Calculated properties

- Ge (Fd-3m), aluminum impurity on a germanium site at a pure-edge Lomer dislocation, Burgers vector 1/2⟨110⟩, line along ⟨110⟩, glide plane (001), core structure: 5/7 ring, one defect per 16.1 Å of line: dielectric-dependent r2SCAN hybrid on r2SCAN geometries (remark: the same calculation in r2SCAN missed its lab check in Si; an electronic state is unsure; the crystal between the cell's cores is strongly sheared) binding energy to the dislocation (positive if they attract, charge -1) 0.61 eV
- AlAs (F-43m), oxygen on the arsenic sublattice at the Al-core 90° Shockley partial dislocation, Burgers vector 1/6⟨112⟩, line along ⟨110⟩, glide plane (111), core structure: glide set, with the double-period reconstruction, one defect per 16.1 Å of line: HSE06 on r2SCAN geometries (remark: the same calculation in r2SCAN missed its lab check in Si; includes the potential of a charged line, which depends on the cell) binding energy to the dislocation (positive if they attract, Fermi level 0.94 eV above the valence band) 1.49 eV, binding energy to the dislocation (positive if they attract, Fermi level 1.68 eV above the valence band) 1.00 eV
- GaSb (F-43m), interstitial O at the core of the 90° Shockley partial dislocation with Sb core atoms, Burgers vector 1/6⟨112⟩, line along ⟨110⟩, glide plane (111), core structure: glide set, with the double-period reconstruction, one defect per 17.3 Å of line: r2SCAN meta-GGA (remark: this method missed its lab check in Si) binding energy to the dislocation (positive if they attract, charge 0) 0.70 eV
- Si (Fd-3m), As on an interstitial site at the Shockley partial with a 90° angle between Burgers vector and dislocation line, Burgers vector 1/6⟨112⟩, line along ⟨110⟩, glide plane (111), core structure: glide set, with the double-period reconstruction, one defect per 15.4 Å of line: r2SCAN meta-GGA (remark: this method missed its lab check; the core shifts or is rebuilt, so it depends on the defects' spacing) binding energy to the dislocation (positive if they attract, charge 0) 2.94 eV, binding energy to the dislocation (positive if they attract, charge +1) 2.89 eV
- InP (F-43m), cadmium on the indium sublattice at the P-core 90° Shockley partial dislocation, Burgers vector 1/6⟨112⟩, line along ⟨110⟩, glide plane (111), core structure: glide set, with the double-period reconstruction, one defect per 16.7 Å of line: r2SCAN meta-GGA (remark: this method missed its lab check in Si; includes the potential of a charged line, which depends on the cell) binding energy to the dislocation (positive if they attract, charge -1) 0.59 eV
- SiC (P63mc), Ni_Si at the Si core of the vacancy-type Frank partial dislocation, 4H polytype, b = 1/4[0001], line direction ⟨11-20⟩, fault plane (0001), lowest-energy core found, one defect every 12.3 Å along the line: r2SCAN meta-GGA (remark: this method missed its lab check in Si; the clean core has a lower form, which was corrected for) binding energy to the dislocation (positive if they attract, charge -1) 2.22 eV, binding energy to the dislocation (positive if they attract, charge +1) 2.85 eV, binding energy to the dislocation (positive if they attract, charge 0) 2.64 eV
- GaAs (F-43m), Sb on As's site at the Ga core of the 90° Shockley partial, Burgers vector 1/6⟨112⟩, line along ⟨110⟩, glide plane (111), core structure: glide set, with the double-period reconstruction, one defect per 16.0 Å of line: r2SCAN meta-GGA (remark: this method missed its lab check in Si) binding energy to the dislocation (positive if they attract, Fermi level 0.21 eV above the valence band) 0.53 eV, binding energy to the dislocation (positive if they attract, Fermi level 0.82 eV above the valence band) 0.42 eV
- Ta (Im-3m), Al_Ta at the 71° mixed 1/2⟨111⟩ dislocation, slip vector 1/2⟨111⟩ on (110), line sense along ⟨111⟩, one defect per 8.5 Å of dislocation length: r2SCAN on PBEsol geometries (remark: this method missed its lab check) binding energy to the dislocation (positive if they attract) 0.60 eV
- AlN (P63mc), S substituting for N at an a-type threading edge dislocation (TED), Burgers vector 1/3⟨11-20⟩, line along [0001], glide plane (1-100), core structure: 4 ring, one defect per 10.0 Å of line: dielectric-dependent r2SCAN hybrid on r2SCAN geometries (remark: the same calculation in r2SCAN missed its lab check in Si; the clean core has a lower form, which was corrected for; the core shifts or is rebuilt, so it depends on the defects' spacing) binding energy to the dislocation (positive if they attract, charge +1) 2.47 eV